First-principles data

Compound & Symmetry & System & Functional & Remark & Result \\
\hline
Co$_{5}$Al & P-62m, no. 189 & pressurized to 8 GPa & DFT (PBEsol) & - & volumetric strain -3.369 % \\
CsAgS$_{3}$ & C2/c, no. 15 & (001) plane strained biaxially by +2% & r2SCAN meta-GGA & - & theoretical min. direct gap 1.918 eV \\
SiF$_{2}$O$_{3}$S$_{2}$ & P3$_{1}$21, no. 152 & - & rev-vdW-DF2 & - & effective mass of electrons 1.65 m_0 \\
C$_{4}$H$_{10}$N$_{4}$O$_{2}$ & P-1, no. 2 & pressurized to 1 GPa & HSE06+BSE & doubtful: the cells may differ in a second way, such as a distortion that only some of them made, so their differences needn't come from the stated change & E$_{b}$ (lowest direct exciton) 1.847 eV; photon energy of the first optically allowed exciton resonance 5.168 eV \\
In$_{3}$Ga$_{3}$AsSb$_{5}$ & Pmm2, no. 25 & - & TPSS & - & density of states within about 0.4 eV of the Fermi energy 0.400 states/eV per atom \\
SrPtTeO$_{6}$ & P312, no. 149 & - & DFT (PBEsol) & - & K$_{0}$ 105 GPa \\
TiMoCN & P4/mmm & - & DFT (PBEsol) & - & lowest optical phonon frequency at Γ (imaginary shown as negative) 188.6 cm⁻¹ \\
Ag$_{6}$Pd & R-3, no. 148 & - & DFT-LDA & - & K$_{0}$ 149 GPa \\
La3Cu2Li4 & C2/m & - & DFT (PBEsol) & - & density of states within about 0.2 eV of the Fermi energy 0.821 states/eV per atom; VRH shear modulus G 8.97 GPa; Hill Young's modulus E$_{H}$ 23.95 GPa; Poisson's ratio from the Hill-averaged bulk and shear moduli 0.335; longitudinal wave velocity of the polycrystalline aggregate 2.857 km/s; transverse elastic wave velocity in the polycrystal 1.423 km/s \\
ordered W$_{1.5}$Mo$_{1.5}$Ni & P4mm, no. 99 & [001], [110] shear strain component = +3% & r2SCAN+rVV10 & - & density of states within about 0.2 eV of the Fermi energy 0.761 states/eV per atom; energy difference ΔE with respect to the unstrained lattice 6.135 meV/atom; shear stress σ$_{s}$ 4.585 GPa \\
Ba2ScBiO6 & R-3 & - & HSE06 hybrid DFT & - & theoretical density 7.093 g/cm^3; mean nearest-neighbour (NN) spacing 2.248 Å; lattice parameter a 5.914 Å; unit-cell parameter c 14.48 Å; average distance from the Ba site to its 6 nearest neighbors 2.929 Å \\
zinc-blende CoN & - & (110) plane strained biaxially by -1% & v2-sregTM & - & density of states within about 0.2 eV of the Fermi energy 0.737 states/eV per atom; Fermi velocity averaged over the Fermi surface 4.823 10⁵ m/s \\
Ba$_{3}$Sc$_{2}$HfO$_{9}$ & P-3m1, no. 164 & (0001) plane strained biaxially by +1% & r2SCAN meta-GGA & - & relative change in the (0001) interplanar spacing -0.821 % \\
PtPd$_{5}$As & P4/mmm, no. 123 & (001) plane strained biaxially by +0.75% & MACE-MPA-0 (machine-learned potential) & - & cell volume per atom 16.2 Å3/atom \\
MgAuAg & I4mm & - & HSE06 hybrid DFT & doubtful: it includes the strain energy of another functional's geometry & formation energy per atom -0.33 eV atom⁻¹ \\
Ba$_{2}$La$_{2}$O$_{5}$ & P4/mmm, no. 123 & - & DFT (PBEsol) & - & formation energy per atom -2.94 eV atom⁻¹ \\